First-principles data

Crystal & Case & Method & Remark & Result \\
\hline
model ruthenium native oxide, disordered RuO$_2$ on Ru(0001), OH density 3.8 per nm² & reaction [C4H9S]* + MoCl5 → Cl* + [C4H9S]MoCl4 at a full inhibitor layer of butanethiol (bound by BuSH + OH* → C4H9S* + H2O; 3.8 per nm²), 1.57 nm² surface unit cell, gas-phase pressure of 10 Pa & transition-state theory on r2SCAN+rVV10 & not checked against measurements; its electronic state is in doubt; one patch of a glass that a learned potential made; with estimated vibrations & E$_a$ for desorption of the gaseous product (Arrhenius, 400 °C) 1.59 eV; log10 of the frequency factor for desorption of the gaseous product in s⁻¹ at 400 °C 20.8; 400 °C desorption rate constant of the gaseous product, as log10(k/s⁻¹) 8.9 \\
amorphous SiO$_2$ with a methylated surface, used as a model of SiOCH, having 2.8 Si-CH$_3$ and 1.4 OH per square nanometer & reaction C3H9Si* + HNMe2 → C5H15NSi + H* (HNMe2 = dimethylamine) at a full inhibitor layer of (dimethylamino)trimethylsilane (bound by SiMe3(NMe2) + H* → SiC3H9* + C2H7N; 0.7 per nm²), 1.45 nm² surface unit cell, gas-phase pressure of 10 Pa & transition-state theory on rev-vdW-DF2//r2SCAN+rVV10 & r2SCAN+rVV10 missed its lab check on layers' densities and losses; one patch of a glass that a learned potential made; the slab may have a lower form & E$_a$ for desorption of the gaseous product (Arrhenius, 250 °C) 0.63 eV; 250 °C desorption rate constant of the gaseous product, as log10(k/s⁻¹) 12.1 \\
TiN(111), with a full layer of NH in the places of the next N & reaction N-H* + MoF6 → N-MoF5* + HF, 0.93 nm² cell, gas at 10 Pa & transition-state theory on optB88-vdW//r2SCAN+rVV10 & not checked against measurements & E$_a$ for desorption of the gaseous product (Arrhenius, 250 °C) 0.48 eV; 250 °C desorption rate constant of the gaseous product, as log10(k/s⁻¹) 10.8 \\
amorphous HfO$_2$ surface bearing 6.7 OH groups per nm² & reaction [C7H8N]* + HfCl4 → Cl* + [C7H8N]HfCl3 at a full inhibitor layer of p-toluidine (bound by toluidine + OH* → C7H8N* + H2O; 4.2 per nm²), 1.19 nm² surface unit cell, gas-phase pressure of 10 Pa & transition-state theory on optB88-vdW//r2SCAN+rVV10 & not checked against measurements; one patch of a glass that a learned potential made; with estimated vibrations & E$_a$ for desorption of the gaseous product (Arrhenius, 250 °C) 0.91 eV; 250 °C desorption rate constant of the gaseous product, as log10(k/s⁻¹) 11.3 \\
pristine W(110) & reaction C4H4N* + H2 → pyrrole + H* at a full inhibitor layer of pyrrole (bound by pyrrole → C4H4N* + ½ H2; 4.7 per nm²), 1.48 nm² surface unit cell, gas-phase pressure of 10 Pa & transition-state theory on optB88-vdW//r2SCAN+rVV10 & r2SCAN+rVV10 missed its lab check on layers' densities and losses & E$_a$ for desorption of the gaseous product (Arrhenius, 250 °C) 1.07 eV; 250 °C desorption rate constant of the gaseous product, as log10(k/s⁻¹) 8.6 \\
AlN(0001), with NH2 on three in four of the top Al atoms and NH3 on the rest, carrying the product of N-H* + Ru(cymene)(chd) → N-Ru(cymene)(chd·H)* & reaction Ru(cymene)(chd·H)* + H2 → Ru(chd·H)(H2)* + cymene (with the co-reactant's H-H bond parted), 1.00 nm² surface unit cell, gas-phase pressure of 10 Pa & transition-state theory on rev-vdW-DF2//r2SCAN+rVV10 & not checked against measurements; the polar slab has an unscreened field; the precursor's own reaction is doubtful; the reference surface relaxed to a lower form & E$_a$ for desorption of the gaseous product (Arrhenius, 250 °C) 0.53 eV; 250 °C desorption rate constant of the gaseous product, as log10(k/s⁻¹) 12.3 \\
(NH$_2$ + H)/Si(100)-(2×1) (1 NH$_2$ and 1 H per dimer, all NH$_2$ on the same side of the row) & reaction [C4H9S]* + HfCl4 → Cl* + [C4H9S]HfCl3 at a full inhibitor layer of butanethiol (bound by BuSH + NH2* → C4H9S* + NH3; 3.4 per nm²), less one molecule per cell,, 1.18 nm² surface unit cell, gas-phase pressure of 10 Pa & transition-state theory on rev-vdW-DF2//r2SCAN+rVV10 & not checked against measurements; the separated products may be too high; with estimated vibrations & E$_a$ for desorption of the gaseous product (Arrhenius, 250 °C) 1.20 eV; 250 °C desorption rate constant of the gaseous product, as log10(k/s⁻¹) 9.1 \\
amorphous InGaZnO$_4$ surface bearing 6.9 OH groups per nm² & reaction O-H* + Hf(NEtMe)4 → O-Hf(NEtMe)3* + HNEtMe (Hf(NEtMe)4 = tetrakis(ethylmethylamido)hafnium), 2.33 nm² surface unit cell, gas-phase pressure of 10 Pa & transition-state theory on HSE06-D3(BJ)//r2SCAN+rVV10 & not checked against measurements; one patch of a glass that a learned potential made; other bonds change too; the slab has a lower form & E$_a$ for desorption of the gaseous product (Arrhenius, 250 °C) 0.84 eV; 250 °C desorption rate constant of the gaseous product, as log10(k/s⁻¹) 10.1 \\
amorphous Si$_3$N$_4$, surface groups: 4.3 NH$_2$/nm² + 4.3 NH/nm² & reaction N-H* + Ir(acac)3 → N-Ir(acac)2* + Hacac (Ir(acac)3 = tris(acetylacetonato)iridium), 2.33 nm² surface unit cell, gas-phase pressure of 10 Pa & transition-state theory on rev-vdW-DF2//r2SCAN+rVV10 & not checked against measurements; its edge-sharing tetrahedra may be unusually reactive; one patch of a glass that a learned potential made; the slab has a lower form & E$_a$ for desorption of the gaseous product (Arrhenius, 250 °C) 1.05 eV; 250 °C desorption rate constant of the gaseous product, as log10(k/s⁻¹) 9.9 \\
pristine Mo(110) & reaction C2H5* + H2 → C2H6 + H* at a full inhibitor layer of iodoethane (bound by EtI → C2H5* + I*; 2.6 per nm²), 1.54 nm² surface unit cell, gas-phase pressure of 10 Pa & transition-state theory on rev-vdW-DF2//r2SCAN+rVV10 & r2SCAN+rVV10 missed its lab check on layers' densities and losses & E$_a$ for desorption of the gaseous product (Arrhenius, 250 °C) 0.18 eV; 250 °C desorption rate constant of the gaseous product, as log10(k/s⁻¹) 11.8 \\
amorphous MoO3 with 4.1 OH per nm² (a model of molybdenum's native oxide) & reaction [C4H10O3P]* + Ru(tmm)(CO)3 → [C4H10O3P]Ru(tmm)(CO)2* + CO (Ru(tmm)(CO)3 = tricarbonyl(trimethylenemethane)ruthenium) at a full inhibitor layer of butylphosphonic acid (bound by BuPO3H2 + OH* → PC4H10O3* + H2O; 3.4 per nm²), less one molecule per cell,, 1.46 nm² cell, gas at 10 Pa & transition-state theory on optB88-vdW//r2SCAN+rVV10 & not checked against measurements; its electronic state is in doubt; may be too low, as electrons probably enter the slab's coarsely sampled conduction band; one patch of a glass that a learned potential made; the reference layer relaxed to a lower form; with estimated vibrations & E$_a$ for desorption of the gaseous product (Arrhenius, 250 °C) 0.21 eV; 250 °C desorption rate constant of the gaseous product, as log10(k/s⁻¹) 12.2 \\
clean C54-TiSi$_2$(001) & reaction C2H5O* + H2O → EtOH + OH* at a full inhibitor layer of ethanol (bound by EtOH → C2H5O* + H*; 5.1 per nm²), 1.57 nm² surface unit cell, gas-phase pressure of 10 Pa & transition-state theory on rev-vdW-DF2//r2SCAN+rVV10 & r2SCAN+rVV10 missed its lab check on layers' densities and losses; other bonds change too; the reference surface relaxed to a lower form; the slab has a lower form; the surface rearranged as it relaxed & E$_a$ for desorption of the gaseous product (Arrhenius, 250 °C) 0.82 eV; 250 °C desorption rate constant of the gaseous product, as log10(k/s⁻¹) 9.5 \\
Co native oxide surface model: wurtzite CoO(0001), 5.7 OH/nm², all bridging & reaction [C4H9O3P]H* + MoCl5 → [C4H9O3P]MoCl4* + HCl at a full inhibitor layer of butylphosphonic acid (bound by BuPO3H2 → PC4H10O3* + H*; 2.8 per nm²), 1.40 nm² surface unit cell, gas-phase pressure of 10 Pa & transition-state theory on HSE06-D3(BJ)//r2SCAN+rVV10 & not checked against measurements; a chelated product may be lower; its electronic state is in doubt; the separated products may be too high; with estimated vibrations & E$_a$ for desorption of the gaseous product (Arrhenius, 400 °C) 0.54 eV; 400 °C desorption rate constant of the gaseous product, as log10(k/s⁻¹) 11.2 \\
pristine Cu(100) & reaction [C4H9S]* + HfCl4 → Cl* + [C4H9S]HfCl3 at a full inhibitor layer of butanethiol (bound by BuSH → C4H9S* + ½ H2; 5.9 per nm²), less one molecule per cell,, 1.01 nm² surface unit cell, gas-phase pressure of 10 Pa & transition-state theory on r2SCAN+rVV10 & not checked against measurements; the reference layer relaxed to a lower form; with estimated vibrations & E$_a$ for desorption of the gaseous product (Arrhenius, 250 °C) 0.87 eV; log10 of the frequency factor for desorption of the gaseous product in s⁻¹ at 250 °C 19.1; 250 °C desorption rate constant of the gaseous product, as log10(k/s⁻¹) 10.7 \\
hydroxylated m-ZrO$_2$(-111), bridging OH coverage 4.5 nm⁻² & reaction Ru(cymene)(chd) → Ru(cymene)* + chd (Ru(cymene)(chd) = (1,3-cyclohexadiene)(p-cymene)ruthenium), 1.33 nm² surface unit cell, gas-phase pressure of 10 Pa & transition-state theory on rev-vdW-DF2//r2SCAN+rVV10 & not checked against measurements; other bonds change too & E$_a$ for desorption of the gaseous product (Arrhenius, 250 °C) 0.45 eV; 250 °C desorption rate constant of the gaseous product, as log10(k/s⁻¹) 11.9 \\
amorphous Al$_2$O$_3$ surface bearing 7.2 OH groups per nm² & reaction C10H23OSi* + H2 → C10H24OSi + H* at a full inhibitor layer of (dimethylamino)dimethyl(octyl)silane (bound by SiMe2(nOct)(NMe2) + H* → SiC10H23* + C2H7N; 2.7 per nm²), 1.11 nm² surface unit cell, gas-phase pressure of 10 Pa & transition-state theory on ωB97M-V//r2SCAN+rVV10 & r2SCAN+rVV10 missed its lab check on layers' densities and losses; one patch of a glass that a learned potential made; the slab has a lower form & E$_a$ for desorption of the gaseous product (Arrhenius, 250 °C) 1.19 eV; 250 °C desorption rate constant of the gaseous product, as log10(k/s⁻¹) 9.5 \\
Cu2O(100) with 5.6 bridging OH per nm² (a model of copper's native oxide), carrying the product of O-H* + Ru(EtCp)(dmpd) → O-Ru(EtCp)* + Hdmpd & reaction Ru(EtCp)* + H2 → RuH* + EtCpH, 1.43 nm² cell, gas at 10 Pa & transition-state theory on HSE06-D3(BJ)//r2SCAN+rVV10 & not checked against measurements; the precursor's own reaction is doubtful & E$_a$ for desorption of the gaseous product (Arrhenius, 250 °C) 2.60 eV; 250 °C desorption rate constant of the gaseous product, as log10(k/s⁻¹) -5.2 \\
OH-terminated a-WO$_3$ (4.1 OH/nm²) as a model for tungsten native oxide & reaction Ru(chd)(CO)3 → Ru(chd)(CO)2* + CO (Ru(chd)(CO)3 = tricarbonyl(1,3-cyclohexadiene)ruthenium), 1.46 nm² surface unit cell, gas-phase pressure of 10 Pa & transition-state theory on r2SCAN+rVV10 & not checked against measurements; one patch of a glass that a learned potential made & E$_a$ for desorption of the gaseous product (Arrhenius, 250 °C) 0.17 eV; log10 of the frequency factor for desorption of the gaseous product in s⁻¹ at 250 °C 13.8; 250 °C desorption rate constant of the gaseous product, as log10(k/s⁻¹) 12.1 \\